With HSE06 hybrid DFT, we obtain for Ba on Hf's site next to F on O's site in monoclinic HfO2 (P21/c) a metastable transition level above valence band (0/-1) of 1.33 eV, a metastable transition level below conduction band (0/-1) of 4.36 eV, a metastable transition level above valence band (-2/-3) of 5.51 eV and a metastable transition level below conduction band (-2/-3) of 0.18 eV.

With r2SCAN meta-GGA, we obtain for the (111) surface of Ba2Pd5In4 (Fmmm) (ending in Pd over Ba and, on the other side, ending in Ba over In) a mean surface energy of 0.81 J/m² and a mean tensile surface stress averaged over directions of 0.8 N/m.

Calculations on the (0 1 0) facet of orthorhombic TbNiGe$_{3}$ (Cmmm, #65) (outermost layer 2 Ge, subsurface Ni) with r2SCAN meta-GGA yield a surface energy of 1.68 J/m2.

Calculations on a dilute Ti dopant in tetragonal Nb$_{3}$Si$_{2}$ (P4/mbm, #127) with r2SCAN meta-GGA (remark: it replaces Nb) yield a heat of solution at saturation of -0.03 eV and a change of volume of -1.6 Å³ per solute atom.

Calculations on a Rb antisite on the Bi site in monoclinic Rb$_{2}$Bi$_{2}$(SeO$_{3}$)$_{3}$F$_{2}$ (Cm, #8) (2a (0.71, 0, 0.18)) with r2SCAN with HSE06 band edges (remark: further charges may be stable) yield a unpaired electrons (charge -1) of 1 and a unpaired electrons (charge -2) of 0.00.

Calculations on an I vacancy defect in monoclinic potassium hexaiodotellurate (P2$_{1}$/c, #14) (at (0.16, 0.0, 0.25) on a 4e lattice site) with r2SCAN+rVV10 with HSE06 band edges yield a zero phonon line (electron capture at charge +1) of 1.21 eV, a relaxation energy (electron capture at charge +1) of 0.84 eV, a mean phonon energy (electron capture at charge +1) of 12 meV, a lower bound on the Huang Rhys factor (electron capture at charge +1) of 68.5 and a classical barrier to nonradiative capture (electron capture at charge +1) of 0.04 eV.

Calculations on the (1 0 3) facet of tetragonal Er$_{2}$Mg$_{2}$Ru (I4/mmm, #139) (outermost layer Mg, subsurface Er) with r2SCAN meta-GGA yield a tensile surface stress averaged over directions of 0.6 N/m.

With r2SCAN+rVV10, we obtain for the (101) surface of C28H22CuN8O6 (P-1) (ending in H (out of CuH6O2) over H (out of H2O), CH (out of C2H3), CN (out of C2N), N, C2H (out of C3H2), half a plane of C, CH, half a plane of C, N, CH (out of C3H2), C2N, C (out of C2N), CH2 (out of C2H3), C, CO, HO (out of H2O), CuH5O2 (out of CuH6O2) and H2O) a moment within spheres of topmost atoms (Cu) of 0.64 μB.

Calculations on a Ga vacancy defect in monoclinic Ca$_{3}$Ga$_{2}$N$_{4}$ (C2/c, #15) with r2SCAN with HSE06 band edges (remark: further charges may be stable) yield a transition level above valence band (-2/-3) of 1.08 eV and a transition level below conduction band (-2/-3) of 2.10 eV.

Calculations on a neutral Ti vacancy defect in Magnéli phase Ti$_{6}$O$_{11}$ (P$\bar{1}$, #2) (Wyckoff position 2i (0.18, 0.3, 0.07), Ti-rich limit) with r2SCAN+U (remark: Another defect let the crystal relax to a form that is 1 meV per atom lower, so the crystal is unstable at 0 K) yield a change of net moment of 2 μB.

Calculations on a N antisite on the Al site in cubic GaAl$_{3}$N$_{4}$ (P$\bar{4}$3m, #215) with r2SCAN with HSE06 band edges yield a zero phonon line (hole capture at charge 0) of 2.45 eV, a relaxation energy (hole capture at charge 0) of 1.27 eV, a mean phonon energy (hole capture at charge 0) of 38 meV, a lower bound on the Huang Rhys factor (hole capture at charge 0) of 33.8, a classical barrier to nonradiative capture (hole capture at charge 0) of 0.27 eV and an emission peak if radiative (hole capture at charge 0) of 1.18 eV.

Calculations on arsenopyrite iron arsenic sulfide with r2SCAN with HSE06 band edges yield a p type limit above valence band of 0.19 eV and a n type limit below conduction band of 0.18 eV.